Calculated properties

Q: What does r2SCAN+rVV10 give for Li2BeSiO4 (I-4)?
A: The shear modulus μ is 76 GPa and the Young's modulus of elasticity is 188 GPa.

Q: What does r2SCAN+U give for Ta2W2O9 (#12)?
A: The shear modulus μ is 54 GPa and the Young's modulus of elasticity is 148 GPa.

Q: What does r2SCAN meta-GGA give for Zr3MnCo2O (#227)?
A: The shear modulus μ is 88 GPa and the Young's modulus of elasticity is 224 GPa.

Q: What does r2SCAN meta-GGA give for Sr2Ge (#225)?
A: The shear modulus μ is 19 GPa and the Young's modulus of elasticity is 48 GPa.

Q: What does r2SCAN+U+rVV10 give for scacchite (MnCl2)?
A: The shear modulus μ is 13 GPa and the Young's modulus of elasticity is 34 GPa.

Q: What does r2SCAN meta-GGA give for TiNbFe4Sn2 (#123)?
A: The shear modulus μ is 81 GPa and the Young's modulus of elasticity is 203 GPa.

Task: estimate the r2SCAN meta-GGA result for WFeSi (F-43m).
Answer: shear modulus μ 136 GPa and Young's modulus of elasticity 347 GPa

Q: What does r2SCAN meta-GGA give for YMnCo2B2 (#191)?
A: The shear modulus μ is 123 GPa and the Young's modulus of elasticity is 301 GPa.